Calculated properties

At the DD-PBE0 on HSE06 geometries level, the F-In pair (F(i)–In(Ga)) in hexagonal gallium mononitride (charge 0, spin 1/2, about C1 symmetry, nucleus: Ga with 4 N at 1.90 to 1.93 Å, 1.9 Å from the atom with the most spin) (remark: this charge is never the stable one; the sign means little, as η is near 1) shows a ⁶⁹Ga nuclear quadrupole coupling eQV_zz/h of 15.0 MHz.